{"compound": "rock-salt CaTe", "space_group": "No. 225", "system": "F_i^0 center, 32-atom cell", "method": "PBEsol", "largest shift of a host atom [Å]": 0.333}
{"compound": "HfZrSe2Te2", "space_group": "P3m1", "system": "neutral Li interstitial, 24-atom cell", "method": "PBE+D3(BJ)", "largest shift of a host atom [Å]": 0.141}
{"compound": "Ca3PbF8", "space_group": "Pm-3m", "system": "neutral O interstitial, 24-atom cell", "method": "PBE", "largest shift of a host atom [Å]": 0.605}
{"compound": "InAl2P3", "space_group": "I-4m2", "system": "neutral Al interstitial, 30-atom cell", "method": "LDA", "largest shift of a host atom [Å]": 0.132}